Calculated properties

MgHg<sub>2</sub> (I4/mmm, #139); PBEsol + Boltzmann transport with electron-phonon scattering (remark: the same calculation in r2SCAN missed its lab check on Hall coefficients for a constant mean free path); normal Hall coefficient at 295 K (low field along a, negative for n-type conduction) -1.15 ×10⁻¹⁰ m³/C; ordinary Hall resistivity per unit field ρ<sub>H</sub>/B at 295 K for weak B along c (negative for electron-like conduction) -1.94 ×10⁻¹⁰ m³/C; direction-averaged initial slope dρ_H/dB of the ordinary Hall resistivity at 295 K (negative if electron-like) -1.41 ×10⁻¹⁰ m³/C; phonon-limited Hall mobility at 295 K from direction-averaged transport coefficients 12 cm²/Vs
amorphous In-Ga-Zn oxide (In:Ga:Zn = 2:1:1), O atom (bonded to 1 In, 1 Ga and 1 Zn; to 1 In, 2 Ga and 1 Zn without the defect; 2.56 Å from the defect) at an O vacancy (charge 0; the missing O was bonded to 1 In, 1 Ga and 1 Zn; nearest metals Zn at 1.5 Å, Ga at 1.7 Å, In at 2.1 Å, Ga at 2.9 Å and Zn at 3.5 Å); DFT (r2SCAN) (remark: not checked against measurements; a learned potential made the glass; with the core hole its sign may differ); O 1s BE shift (initial state only) vs. mean O BE of the defect-free film 0.12 eV; O 1s binding energy shift in the initial-state approximation, relative to the same atom without the defect -0.06 eV
the gas-phase dissociation i-C3F7CN⁺ (much stretched) → CF3CFCN⁺ + CF3, parent molecule: heptafluoroisobutyronitrile; ωB97M-V//ωB97X-D3(BJ) (remark: not checked against measurements; DFT may falsely share the charge between the ion's pieces); energy change on dissociation at 0 K 1.33 eV
Te(NCO)⁻ formation through loss of neutral NCO in DEA to gaseous Te(NCO)<sub>2</sub>; B2GP-PLYP-D3(BJ)//ωB97X-D3(BJ) (remark: not checked against measurements); reaction threshold energy from thermochemistry at 0 K 0.16 eV
gaseous GeMe3Cl, name: chlorotrimethylgermane; ωB97M-V//ωB97X-D3(BJ) (remark: not checked against measurements; the ion is at best metastable; a dipole-bound anion wouldn't show in this basis); adiabatic electron affinity (optimised anion fragmented but still loosely held together) -0.42 eV
gaseous CoMe(CO)⁺, quartet, cation of: carbonyl(methyl)cobalt; ωB97X-D3(BJ); Hirshfeld charge on Co 0.66 e; Hirshfeld (stockholder) charge of the coordinated methyl group 0.06 e; CO ligand charge (Hirshfeld) 0.28 e; Hirshfeld spin population on the Co atom 2.62; sum of Hirshfeld atomic spin populations over the methyl ligand 0.34; Hirshfeld spin population on the carbonyl ligand 0.04
alpha-quartz SiO<sub>2</sub>, point defect Cu<sub>Si</sub>, Q = -1, S = 1, ~C2; PBEsol on HSE06 geometries; sum of Cu atomic spin populations 0.97 electrons; sum of O atomic spin populations 0.98 electrons; sum of Si atomic spin populations 0.04 electrons
monoclinic ZrO<sub>2</sub> (P2<sub>1</sub>/c, #14), point defect Ge<sub>Zr</sub>, charge +1, spin 1/2, about C1 symmetry, nucleus: Zr with 7 O at 2.03 to 2.22 Å, 2.21 Å from the atom with the most spin; hybrid DFT (HSE06) (remark: the isotropic part is numerically unsure by about 3 MHz; the isotropic part lacks core polarization); isotropic hyperfine parameter a for zirconium-91 9.57 MHz
CH<sub>2</sub>CHN(CH<sub>2</sub>)CH<sub>2</sub>* dissociation to CH<sub>2</sub>CHNCH<sub>2</sub>* + CH<sub>2</sub>* on NiSi<sub>2</sub>(111)-Si; rev-vdW-DF2; transition-state N–C bond length for the bond being broken 2.30 angstrom; magnitude of the TS imaginary frequency with the slab atoms held fixed 158 cm⁻¹; net QTAIM charge on the adsorbate in the transition state -1.67 e; zero-point energy contribution to the forward activation barrier -0.14 eV
InGaZnO4 (P2/m), Al on Ga's site next to a vacancy of Zn, Ga and Zn ordered in rows, charge -1, spin 1/2, about C1 symmetry, nucleus: Ga with 4 O at 1.83 to 1.89 Å, 2.39 Å from the atom with the most spin; DD-PBE0 on HSE06 geometries (remark: this charge is never the stable one); C<sub>Q</sub>(⁶⁹Ga) -20.3 MHz; ∫(ρ↑ − ρ↓) dV over the atom's Voronoi cell -0.005 electrons
aqueous reaction HF + H8OSi4 (SMILES O[SiH]1[SiH2][SiH2][SiH2]1) → SiHF(OH)(SiH2SiH2SiH3), pure water as a continuum only, non-dissociated solutes at 1 mol/L; ωB97M-V/C-PCM//B3LYP-D4 (remark: checked against only a few measurements); reaction free energy at 25 °C -159.9 kJ mol⁻¹
surface reaction N<sub>2</sub>H<sub>4</sub>* + F* ⟶ NH<sub>2</sub>NH* + HF* on the W(110) slab; harmonic transition-state theory on r2SCAN+rVV10//rev-vdW-DF2 (remark: the same calculation in rev-vdW-DF2 missed its lab check on barriers); log10(k<sub>rev</sub>/s⁻¹) at 300 °C, per site at unit coverages 7.7
HfO<sub>2</sub> (Pca2<sub>1</sub>, #29), H<sub>i</sub>–H<sub>i</sub> center, charge-state-specific ground-state geometry; hybrid DFT (HSE06) (remark: the pair may not be bound; not checked against measurements); lowest principal value of the defect elastic dipole, q = +2, Fermi energy at the valence-band maximum (expansion positive) -1.3 eV; second-largest principal value of the elastic dipole tensor P<sub>ij</sub> at q = +2 with the Fermi level at the valence band edge (positive sign for expansion) 5.7 eV; P<sub>1</sub> in the +2 charge state for E<sub>F</sub> = E<sub>v</sub> (elastic dipole principal values ordered P<sub>1</sub> ≥ P<sub>2</sub> ≥ P<sub>3</sub>, positive for dilatation of the crystal) 11.4 eV
oxygen at the Σ5 (310)[001] symmetric tilt grain boundary in fcc rhodium, areal solute density 1/0.91 nm⁻²; DFT (PBEsol) (remark: the same calculation in r2SCAN missed its lab check); energy change on moving the solute from an interstitial site in bulk Rh to the most stable segregation site -1.53 eV
Al<sub>0.75</sub>Sc<sub>0.25</sub>N (wurtzite), Y content 16.7% of cation sites, (0001) epitaxial film, -2% biaxial strain, alloy modeled by one Al<sub>28</sub>Sc<sub>12</sub>Y<sub>8</sub>N<sub>48</sub> SQS, polarization reversal of 48 formula units along the lowest path found without constraints; HSE06 on r2SCAN+rVV10 geometries (remark: not checked against measurements); ferroelectric switching energy barrier 46.1 meV per formula unit
CH<sub>3</sub>CH(ads) → CH<sub>3</sub>C(ads) + H(ads) on Al-terminated Al<sub>3</sub>Ti(110); optB88-vdW//rev-vdW-DF2 (remark: the same calculation in rev-vdW-DF2 missed its lab check); forward activation barrier from the adsorbed reactant 0.52 eV
first intermediate in the aqueous cleavage of the Zn-O bond of Zn(OH)(H2O)2-OSn(OH)3 (a cluster model of an oxide of In, Ga, Zn or Sn, such as IGZO or ITO) by oxalic acid, 3 further explicit waters, etchant at 1 mol/L, a path on which the metal first binds the new group; at this point: with the bond whole and a new group other than water on the metal; ωB97M-V/SMD//B3LYP-D4; Zn-O WBO (bond to leaving group) 0.15; intrinsic atomic orbital (IAO) charge on the Zn center 1.57 e; leaving O atom charge (IAO) -0.97 e
Y in place of Hf paired with a vacancy of O at the head-to-tail 90° domain wall on (011) in polar orthorhombic (Pca21) HfO2, a twin that exchanges b and c, by the operation (a,c,b), charge +1, defect at (0, 0, 0) and (0.25, -0.25, -0.25) of the non-polar parent's cell, 3-fold O site, one defect per 74 Å² of wall; r2SCAN+rVV10; shortest Y bond length at the most stable site at the domain wall 2.11 angstrom; Bader atomic charge of Y in the minimum-energy configuration at the domain wall 2.22 e; distance from Y to its nearest bonded neighbour in the preferred domain 2.12 angstrom; Bader atomic charge of Y in the domain where it is most stable 2.22 e
aqueous cleavage of the Si-O bond of Si(CH2SiH3)(OH)2-OSiH3 (a cluster model of a low-k film or a silane's monolayer) by OH⁻, 1 M etchant, 3 more waters treated explicitly, associative channel; PBE0-D3(BJ)/SMD//B3LYP-D4 (remark: this method missed its lab check; the change with temperature is unreliable); base-10 logarithm of the per-bond Eyring rate in s⁻¹ at 80 °C and an etchant concentration of 1 mol L⁻¹ 2.2
regular Si-Ge bond near the interface of SiO2 on Ge(001), 0.2 Å into the amorphous SiO2 from interface 2, total charge 0, reaction: Si-Ge + H2 → Si-H + H-Ge; hybrid DFT (HSE06) (remark: one path at one site in one model; the reactants have a lower arrangement; not checked against measurements); energy of the initial state with respect to the neutral site plus free H<sub>2</sub> 0.14 eV
gas-phase dissociation Mg(OEt)2 → Mg(OEt) + OEt; B2GP-PLYP-D3(BJ)//ωB97X-D3(BJ) (remark: not checked against measurements; a structure keeps a stray imaginary mode); BDE at 0 K 4.01 eV
bare MgO(100), etch step SF4(g) → F (on 1 Mg) + SF3 (on 2 Mg and 1 O) (SF4 breaking its S-F bond), 1.41 nm² cell; r2SCAN+rVV10 (remark: charges from the smooth valence density); combined Bader charge of the atoms originally in the gas phase, with the products still adsorbed -0.44 e
the reaction Ti(cyclo[CCHCHCHCHCH])(C6H6)* → Ti(C6H6)* + cyclo[CCHCHCHCHCH]* on N/Ti-terminated TiN(100); r2SCAN+rVV10//rev-vdW-DF2 (remark: this method puts whole depositions too far uphill); reaction energy with each species adsorbed separately 1.30 eV
gas-phase reaction HfCp2Cl2 + Si(OH)(NH2)3 → Hf(OSi(NH2)3)CpCl2 + CpH, second reactant: a molecular model of a silanol on nitride; surface modeled: silicon nitride; PBE0-D3(BJ)//ωB97X-D3(BJ) (remark: not checked against measurements; another of the model's groups binds in the highest saddle, which may lie too low); 298 K activation enthalpy for the singlet channel measured from the separated-reactant asymptote 26.2 kJ mol⁻¹
am-Ga<sub>2</sub>O<sub>3</sub>, O atom (bonded to 3 Ga; 2.24 Å from the defect) at an O vacancy (charge 0; the missing O was bonded to 3 Ga; nearest metals Ga at 1.1 Å, Ga at 1.7 Å, Ga at 2.6 Å, Ga at 3.1 Å and Ga at 3.5 Å); LAK on r2SCAN geometries (remark: such values missed their lab check; a learned potential made the glass); C_Q(¹⁷O) 5.93 MHz
gaseous Mo(CO)5(PH3); PBE0-D3(BJ); shortest Mo-C bond length (center to ligand) 2.004 angstrom; longest Mo-C bond length, centre to ligand 2.041 angstrom; distance from the central Mo to the ligand P atom 2.482 angstrom; IAO partial charge of the central Mo atom 0.13 e; q(Mo) of the central atom from Bader analysis 1.23 e
atomic O adsorbed on Al-terminated RuAl(100); r2SCAN+rVV10//rev-vdW-DF2 (remark: the same calculation in rev-vdW-DF2 missed its lab check); formation energy relative to H<sub>2</sub>O(g) and H<sub>2</sub>(g) -0.95 eV
CH2CH adsorbed on Al/Sc-terminated Al3Sc(111) precovered with 13.8 N per nm², 1.16 nm² cell; rev-vdW-DF2 (remark: this method missed its lab check on clean surfaces; the surface itself rearranges; the layer rearranges into a higher form than its reference, and a lower one may exist; the layer has a lower arrangement that the search missed; the layer is metastable); formation energy relative to CH<sub>4</sub>(g) and H<sub>2</sub>(g) 1.31 eV; shift in adsorption energy vs. the clean surface (positive if weaker) -0.69 eV
the reaction Hdmap* → dmap* + H* on Ni-terminated δ-Ni2Si(100) (axes b < a < c), Hdmap: 1-dimethylamino-2-propanol, dmap: 1-dimethylamino-2-propoxide; r2SCAN+rVV10//rev-vdW-DF2 (remark: not checked against measurements); reaction energy with each species adsorbed separately -0.42 eV
GaMe3 adsorbed on Si(100)-(2×1), with one Cl on each dimer atom, associative (non-dissociative) adsorption at 0.85 nm⁻²; r2SCAN+rVV10 (remark: at best metastable, as a reacted form is lower in r2SCAN+rVV10); shortest non-bonded adsorbate Ga to surface Cl distance 3.12 angstrom
the aqueous equilibrium [Cu(CN)2(H2O)2]⁻ + CN⁻ ⇌ [Cu(CN)3]²⁻ + 2 H2O, ligand, in any protonation state: cyanide; ωB97M-V/SMD//B3LYP-D4 with 12 explicit outer waters plus a DLPNO-CCSD(T) correction found without them (remark: the same calculation in ωB97M-V/SMD missed its lab check; the method's mean absolute error on like measurements is 2.3 log units); log10 of the stability constant at 25 °C 7.7
OH on Se's site in free-standing monolayer InSe; r2SCAN+rVV10 (remark: not checked against measurements); formation energy when neutral (from O2 gas, H2 gas and solid Se) -0.60 eV